| formula | system | functional | remark | shortest Co-Si bond distance [Å] | longest Co–Si bond length [Å] | Co(surface)-Si(adsorbate) bond distance [Å] |
|---|---|---|---|---|---|---|
| adsorbate-free CoSi2(111) cut to expose an intact Si-Co-Si sandwich layer | surface Co atom (bonded to 7 Si, and to Si of the adsorbate; 0.5 Å below the adsorbate-free surface's top heavy atom) beside reacted SiH2Cl2 (split into ClH2Si (on Co and Si) and Cl (on Co and Si)), 0.91 nm⁻² coverage | r²SCAN+rVV10 | other products may be lower | 2.22 | 2.44 | 2.20 |